Crystal, Symmetry, System, Functional, Remark, Result
AuCuSn2, P-3m1, -0.75% uniaxial strain along [1-100], PBE, -, "energy relative to the unstrained cell 0.101 meV/atom; uniaxial stress, positive in tension -0.248 GPa"
BaCaTi2O6, P4/mmm, -0.8% biaxial strain in the (110) plane, PBE, -, "energy relative to the unstrained cell 1.878 meV/atom; mean in-plane stress, positive in tension -2.902 GPa"
Cs2Nb2I3Br3, No. 38, "(001) biaxial strain, ε∥ = +1%, ε⊥ = 0", LDA, -, "energy relative to the unstrained cell 1.090 meV/atom; mean in-plane stress, positive in tension 0.525 GPa"
Ge2SSe, -, "sheet, -1% biaxial strain in its plane", r2SCAN, doubtful: it relaxed to a cell whose proportions differ from the given one's by over 8%, "energy relative to the unstrained cell 1.381 meV/atom; mean in-plane stress, positive in tension -0.528 N/m"
WSeTe, -, "sheet, +1% uniaxial strain along a shortest lattice vector", r2SCAN, -, "energy relative to the unstrained cell 1.096 meV/atom; uniaxial stress, positive in tension 1.021 N/m"
Sn3Ge, No. 115, biaxially strained by -2.4% in the (001) plane, GFN1-xTB (tight binding), -, "energy relative to the unstrained cell 7.115 meV/atom; mean in-plane stress, positive in tension -1.559 GPa"
cubic scandium nitride, -, uniaxial [001] strain of +2%, PBE, -, "energy relative to the unstrained cell 4.339 meV/atom; uniaxial stress, positive in tension 6.202 GPa"
Sr2CuO3, Immm, +1% biaxial strain in the (001) plane, PET-OMat-S (machine-learned potential), -, "energy relative to the unstrained cell 1.479 meV/atom; mean in-plane stress, positive in tension 1.558 GPa"
Ti5Al2C3, R-3m, +1.5% biaxial strain in the (0001) plane, PET-MAD-S 1.6 (machine-learned potential), -, "energy relative to the unstrained cell 6.225 meV/atom; mean in-plane stress, positive in tension 4.990 GPa"
Ga2AlP3, No. 9, uniaxial [001] strain of +1.5%, PBEsol, -, "energy relative to the unstrained cell 1.807 meV/atom; uniaxial stress, positive in tension 1.980 GPa"
Ge2STe, No. 6, "(001) biaxial strain, ε∥ = +1.6%, ε⊥ = 0", PBE, -, "energy relative to the unstrained cell 2.968 meV/atom; mean in-plane stress, positive in tension 1.239 GPa"
Bi2Se3, Pnma, -4.5% biaxial strain in the (010) plane, PET-OMat-S+D3(BJ) (machine-learned potential), -, "energy relative to the unstrained cell 25.19 meV/atom; mean in-plane stress, positive in tension -3.390 GPa"
willemite-II silicon nitride, -, biaxially strained by +1% in the (001) plane, GFN1-xTB (tight binding), -, "energy relative to the unstrained cell 1.947 meV/atom; mean in-plane stress, positive in tension 2.982 GPa"
L11 CoPt, -, uniaxial [0001] strain of -4.5%, SevenNet-0 (machine-learned potential), -, "energy relative to the unstrained cell 20.88 meV/atom; uniaxial stress, positive in tension -10.37 GPa"
Pt4GeSi3, No. 26, "ε = +2% along [010], all other strain components zero", PET-OMAD-S (machine-learned potential), -, "energy relative to the unstrained cell 4.781 meV/atom; uniaxial stress, positive in tension 4.951 GPa"
YSc2In3N6, No. 156, biaxially strained by +1% in the (0001) plane, PET-MAD-S 1.6 (machine-learned potential), -, "energy relative to the unstrained cell 3.203 meV/atom; mean in-plane stress, positive in tension 4.018 GPa"
lithium oxide, No. 225, "(111) biaxial strain, ε∥ = +2%, ε⊥ = 0", r2SCAN, -, "energy relative to the unstrained cell 1.871 meV/atom; mean in-plane stress, positive in tension 3.655 GPa"
2H-tungsten diselenide, -, biaxially strained by +2.4% in the (0001) plane, LDA, -, "energy relative to the unstrained cell 16.34 meV/atom; mean in-plane stress, positive in tension 5.407 GPa"
barium chloride, No. 62, biaxially strained by -2.25% in the (100) plane, MACE-MPA-0 (machine-learned potential), -, "energy relative to the unstrained cell 4.907 meV/atom; mean in-plane stress, positive in tension -1.180 GPa"
Mg5Zn2O7, No. 12, uniaxial [010] strain of +3%, MACE-MPA-0+D3(BJ) (machine-learned potential), -, "energy relative to the unstrained cell 5.230 meV/atom; uniaxial stress, positive in tension 5.623 GPa"
Nb2O5, Cmmm, "+2.4% uniaxial strain along [100], other dimensions held", PBE, -, "energy relative to the unstrained cell 7.922 meV/atom; uniaxial stress, positive in tension 7.335 GPa"
RhAuPb4, No. 97, uniaxial [110] strain of -0.8%, PET-OMAD-S (machine-learned potential), -, "energy relative to the unstrained cell 0.315 meV/atom; uniaxial stress, positive in tension -0.536 GPa"
perovskite barium stannate, -, uniaxial [111] strain of -0.5%, PBEsol, -, "energy relative to the unstrained cell 0.314 meV/atom; uniaxial stress, positive in tension -1.232 GPa"
NbW3S5Se3, No. 6, biaxially strained by +2.25% in the (001) plane, PBE+D3(BJ), -, "energy relative to the unstrained cell 13.76 meV/atom; mean in-plane stress, positive in tension 5.269 GPa"
vacancy-ordered double perovskite cesium tellurium chloride, No. 225, uniaxial [110] strain of -1.6%, PBE, -, "energy relative to the unstrained cell 0.760 meV/atom; uniaxial stress, positive in tension -0.220 GPa"
CoPdTe4, No. 10, "(001) biaxial strain, ε∥ = -2.4%, ε⊥ = 0", PET-OMat-S (machine-learned potential), -, "energy relative to the unstrained cell 9.486 meV/atom; mean in-plane stress, positive in tension -2.784 GPa"
SnGeSi10, Cm, -1.2% biaxial strain in the (010) plane, MACE-MPA-0 (machine-learned potential), -, "energy relative to the unstrained cell 3.223 meV/atom; mean in-plane stress, positive in tension -1.986 GPa"
MgZnO2, No. 26, uniaxial [100] strain of +1%, rigid-ion Morse (force field), -, "energy relative to the unstrained cell 0.316 meV/atom; uniaxial stress, positive in tension 0.859 GPa"
Ge3Si3N8, No. 146, biaxially strained by +1.6% in the (0001) plane, LDA, doubtful, energy relative to the unstrained cell 7.986 meV/atom
2H-zinc sulfide, -, biaxially strained by -1.2% in the (0001) plane, PBE+D3, -, "energy relative to the unstrained cell 3.410 meV/atom; mean in-plane stress, positive in tension -1.975 GPa"
PdSeS, P21/c, -0.8% biaxial strain in the (010) plane, PBEsol, -, "energy relative to the unstrained cell 1.315 meV/atom; mean in-plane stress, positive in tension -1.323 GPa"
Nb4AsP3, No. 25, uniaxial [010] strain of +1.5%, SevenNet-l3i5 (machine-learned potential), -, "energy relative to the unstrained cell 2.275 meV/atom; uniaxial stress, positive in tension 2.916 GPa"